Simulation summary

Compound & Symmetry & Functional & Result \\
\hline
Rh$_3$Sb & No. 221 & DFT-r2SCAN & unscreened free-carrier plasma energy ħω_p 3.58 eV; energy of the lowest plasmon mode 19.97 eV; solar absorptance of an opaque sample 37 %; visible light transmission (VLT) through a 10 nm film 8 %; ⟨ε$_2$^inter⟩ (800–2500 nm) 30 \\
CrIrO$_4$ & No. 65 & r²SCAN+U & unscreened free-carrier plasma energy ħω_p 2.49 eV; minimum unscreened ħω_p over polarizations 2.07 eV; energy of the lowest plasmon mode 11.68 eV; solar absorptance of an opaque sample 69 %; visible light transmission (VLT) through a 10 nm film 70 %; hyperbolic spectral bandwidth Δ(ħω) 0.00 eV \\